First-principles data

Calculations on Mg₂SnGeP₄ in I-4 with DFT (r2SCAN) yield a net spin moment of 0.00 μB/atom.